harmonic transition-state theory on RPBE//rev-vdW-DF2 gives the reaction MoHCp(CO)3* → MoH(cyclo[CCHCHCHCH])(CO)3* + H* on Mo(110) (remark: a much lower path may exist; it probably has a faster way to split) a base-10 logarithm of the forward reaction rate constant in s⁻¹ at 200 °C of -5.7, a base-10 logarithm of the forward reaction rate constant in s⁻¹ at 300 °C of -2.2, a base-10 logarithm of the forward reaction rate constant in s⁻¹ at 400 °C of 0.2, a lg(k_rev/s⁻¹) at 300 °C, site-normalised, unit coverages of -3.4 and a log10 of the probability of reaction per surface impingement from the gas at 300 °C of 0.0.
harmonic transition-state theory on RPBE//rev-vdW-DF2 gives the reaction CHCHCCCHCHC* → CCHCHC* + CHCHC* on Ir(211) a base-10 logarithm of the forward reaction rate constant in s⁻¹ at 200 °C of -1.1, a base-10 logarithm of the forward reaction rate constant in s⁻¹ at 300 °C of 1.4, a base-10 logarithm of the forward reaction rate constant in s⁻¹ at 400 °C of 3.1 and a lg(k_rev/s⁻¹) at 300 °C, site-normalised, unit coverages of -6.2.
harmonic transition-state theory on RPBE//rev-vdW-DF2 predicts that CCHCCHCHCC* → CCHCHCCHC* + C* on Ru(0001) has a base-10 logarithm of the forward reaction rate constant in s⁻¹ at 200 °C of 0.9, a base-10 logarithm of the forward reaction rate constant in s⁻¹ at 300 °C of 3.0, a base-10 logarithm of the forward reaction rate constant in s⁻¹ at 400 °C of 4.5 and a lg(k_rev/s⁻¹) at 300 °C, site-normalised, unit coverages of -2.8.
harmonic transition-state theory on RPBE//rev-vdW-DF2 predicts that SiFI* → SiI* + F* on the Si-terminated C54-TiSi₂(111) surface has a base-10 logarithm of the forward reaction rate constant in s⁻¹ at 200 °C of 5.0, a base-10 logarithm of the forward reaction rate constant in s⁻¹ at 300 °C of 6.3, a base-10 logarithm of the forward reaction rate constant in s⁻¹ at 400 °C of 7.3 and a lg(k_rev/s⁻¹) at 300 °C, site-normalised, unit coverages of 7.9.
harmonic transition-state theory on rev-vdW-DF2 gives the reaction CH₂C(O)CHC(CH)O* + O* → CH₂C(O)CHC(C)O* + OH* on the Rh(211) surface (remark: this method missed its lab check on barriers) a log10(kf/s⁻¹) at 200 °C, per site at unit coverages of -0.7, a log10(kf/s⁻¹) at 300 °C, per site at unit coverages of 1.7, a log10(kf/s⁻¹) at 400 °C, per site at unit coverages of 3.5 and a lg(k_rev/s⁻¹) at 300 °C, site-normalised, unit coverages of -1.9.
harmonic transition-state theory on RPBE//rev-vdW-DF2 gives the dissociation of adsorbed Al(C₂H₅)F into adsorbed Al(C₂H₅) and F on the Al/Rh-terminated RhAl(110) surface a base-10 logarithm of the forward reaction rate constant in s⁻¹ at 200 °C of 6.1, a base-10 logarithm of the forward reaction rate constant in s⁻¹ at 300 °C of 7.3, a base-10 logarithm of the forward reaction rate constant in s⁻¹ at 400 °C of 8.2 and a lg(k_rev/s⁻¹) at 300 °C, site-normalised, unit coverages of 11.4.
harmonic transition-state theory on r2SCAN+rVV10//rev-vdW-DF2 predicts that *MoO₂(NH₂) → *MoO₂ + *NH₂ on β-Mo₂N(001) (Mo/N-terminated) (remark: the same calculation in rev-vdW-DF2 missed its lab check on barriers) has a base-10 logarithm of the forward reaction rate constant in s⁻¹ at 200 °C of 6.4, a base-10 logarithm of the forward reaction rate constant in s⁻¹ at 300 °C of 7.6, a base-10 logarithm of the forward reaction rate constant in s⁻¹ at 400 °C of 8.5 and a lg(k_rev/s⁻¹) at 300 °C, site-normalised, unit coverages of 7.1.
harmonic transition-state theory on r2SCAN+rVV10//rev-vdW-DF2 gives the fragmentation of surface-bound MoO(OH) into surface-bound MoO and OH on the silicon-terminated (10-11) face of MoSi₂ in its hexagonal form (remark: the same calculation in rev-vdW-DF2 missed its lab check on barriers; the barrier may be far too high, as the path may not begin at the reactant's lowest pose) a base-10 logarithm of the forward reaction rate constant in s⁻¹ at 200 °C of 1.9, a base-10 logarithm of the forward reaction rate constant in s⁻¹ at 300 °C of 3.9, a base-10 logarithm of the forward reaction rate constant in s⁻¹ at 400 °C of 5.3 and a lg(k_rev/s⁻¹) at 300 °C, site-normalised, unit coverages of 5.8.